- CeEuCoH6 in F-43m, 151Eu Mössbauer spectrum: r²SCAN Eu IS vs. EuF3 -10.2 mm/s, quadrupolar coupling constant at the Eu nucleus -0.50 mm/s, principal EFG component Vzz at the Eu site -0.40 ×10²¹ V/m², asymmetry parameter of the electric field gradient at Eu 0.00